Computed values

According to HSE06 hybrid DFT, the Si dangling bond with one Ge, one O and one Si neighbour near the interface of HfO<sub>2</sub>/SiO<sub>2</sub> on (001)-oriented Si<sub>0.5</sub>Ge<sub>0.5</sub> strained to Si (0.7 Å into the Si0.5Ge0.5 from interface 1, the upper (001) face of Si0.5Ge0.5 against SiO2, total charge 0, reaction: Si• + NH3 → Si-NH2 + H) (remark: one path at one site in one model; the molecule starts bonded to another atom; the released atom ends up bonded, not free; not checked against measurements) has an energy change from the isolated neutral dangling bond and gaseous NH<sub>3</sub> to the initial state of -1.70 eV. At the LAK on r2SCAN geometries level, an O atom (bonded to 4 In; 3.00 Å from the defect) at an O vacancy with one H 3.7 Å away (charge -1; as H on metal; the missing O was bonded to 1 In and 2 Zn; the metals nearest to the vacant site are Zn at 1.7 Å, In at 1.8 Å, Zn at 1.8 Å, Zn at 3.0 Å and In at 3.4 Å) in amorphous In-Zn oxide (In:Zn = 2:1) (remark: such values missed their lab check; a learned potential made the glass; it may ionize in a larger cell; metals trap two of the electrons, and in HSE06 such forms are almost never as stable as charge +1) shows a NQCC C_Q for ¹⁷O of -1.89 MHz.